Formula, Symmetry, Case, Theory, Remark, Magnetic moment [μB per atom], measured
BiI3-type vanadium tribromide, -, "2D form, 2 layers", LDA+U, -, 0.50, -
Cr3S4(001) surface, C2/m, 15.5 Å film, DFT-PBEsol, not the ground state, 1.07, -
Fe2CoNi(001) surface, Cmcm, 6.1 Å film, DFT (r2SCAN), -, 2.14, -
MnNiP2S6, C2, "2D form, 1 layer", rev-vdW-DF2, -, 0.70, -
NiTiCl6, R3, -, DFT-PBEsol, -, 0.25, -
Cr4MnVO8, F-43m, -, DFT-PBEsol, not the ground state, 1.35, -
MnP, -, "(001) film, about 9 Å thick, with As for the outermost P", DFT-PBEsol, "doubtful: the cells may be in different spin or electronic states, so their differences needn't come from the stated change", 0.56, -
L12 Pd3Fe, -, -, DFT-PBEsol, -, 1.08, "saturation moment per atom 1.1 μB (Cu3Au type, atomically ordered, low temperature)"
FeCo2Ni, R3m, -, DFT (r2SCAN), -, 1.80, -
gadolinium(III) nitride(001) surface, Fm-3m, 19.7 Å film, DFT-PBEsol, -, 3.50, -
NdB4C2, P4/mmm, -, DFT (LDA), -, 0.49, -
cobalt metal, -, "(001)-cut slab, about 14 Å thick, with Ni for the outermost Co", DFT-PBEsol, -, 1.38, -
CsCrS2, R-3m, -, DFT-PBE, -, 0.75, -
MnHgTe2(11-20) surface, R3m, 6.8 Å film, DFT-PBE, not the ground state, 1.24, -
Ni, -, "(0001) film, about 8 Å thick", WC, -, 0.68, -
L11 CoPt, R-3m, "(11-20) surface, 5.4 Å film", DFT-PBE, -, 1.15, -